DFT results

TaSTe in #160, atomically thin sheet, 2 layers / LDA / energy of cleavage: 0.3 J/m²
Janus SnSSe, atomically thin sheet, 3 layers / PET-MAD-S 1.6+D3(BJ) (machine-learned potential) / energy of cleavage: 0.3 J/m²
β-InSe in P63/mmc, sheet, 2 layers / PET-MAD-S 1.6+D3(BJ) (machine-learned potential) / energy of cleavage: 0.3 J/m²
BeCl2 in #164, atomically thin sheet, 2 layers / r2SCAN+D3(BJ) / energy of cleavage: 0.2 J/m²